Calculated properties

## bare W(110), C atom (in C5O5W; bonded to O and W; one of 3 alike) of reacted W(CO)6 (split into C5O5W (on W) and CO (on W)), coverage 0.88 per nm²
r2SCAN ΔSCF on r2SCAN+rVV10 geometries results
remark: its lab check passed, but had no case like this; other products may be lower
E_B(C 1s) (E_F = 0, calibrated to one experimental line): 285.96 eV

## gaseous bis(cyclopentadienyl)strontium (SrCp2), C atom (bonded to H, 2 C and Sr; one of 10 alike), isolated, in vacuum
r2SCAN ΔSCF on r2SCAN+rVV10 geometries results
remark: its lab check passed, but lacked some of these elements
C 1s core-electron binding energy (CEBE) relative to vacuum after calibration to a single measured line: 289.48 eV
C 1s XPS peak shift in binding energy, referenced to C with 4 bonded H neighbours in CH4 vapour: -1.36 eV
C 1s BE shift, initial-state part (reference: C bonded to 4 H in gas-phase CH4): 0.13 eV
final-state term of ΔBE(C 1s) vs. gas-phase CH4 (reference C bonded to 4 H): -1.49 eV

## Mo(110) with one threefold-site O atom per two top-layer Mo atoms (2×1 periodicity), C atom (bonded to 2 O and C) of intact adsorbed EtCOOH, θ = 0.89 nm⁻²
r2SCAN ΔSCF on r2SCAN+rVV10 geometries results
remark: its lab check passed, but had no case like this
E_B(C 1s) (E_F = 0, calibrated to one experimental line): 287.55 eV

## a-Al2O3 with F coverage of 7.2 nm⁻², C atom (bonded to H, N and C; one of 2 alike) of intact adsorbed pyridine, θ = 0.90 nm⁻²
HSE06 ΔSCF on r2SCAN+rVV10 geometries results
remark: its lab check passed, but had no case like this; one small patch, and a learned potential made the glass; the surface is metastable, as it has a lower form
C 1s binding energy (referenced to the vacuum level of the adsorbate-free surface, calibrated to one measured line): 292.79 eV